Formula; System; Functional; Remark; Result
gaseous Ni(mmp)2; mmp: 1-methoxy-2-methyl-2-propoxo; PBE0-D3(BJ); -; "shortest Ni-O distance (centre to ligand) 1.812 Å; longest Ni-O distance (centre to ligand) 2.097 Å; intrinsic atomic orbital charge on the central Ni 1.21 e; Bader charge on the central Ni 1.22 e"
gaseous Ni(OAc)2⁻; doublet, anion of: bis(acetato)nickel; ωB97X-D3(BJ); -; "shortest Ni-O distance (center to ligand) 2.135 Å; longest Ni-O distance (center to ligand) 2.166 Å; smallest O-Ni-O angle 62 degrees; largest O-Ni-O angle 180 degrees"
gaseous Ni(OAc)2; name: bis(acetato)nickel; ωB97X-D3(BJ); a ground state's spin is unsure; "shortest Ni-O distance (center to ligand) 1.993 Å; longest Ni-O distance (center to ligand) 2.031 Å; smallest O-Ni-O angle 66 degrees; largest O-Ni-O angle 164 degrees"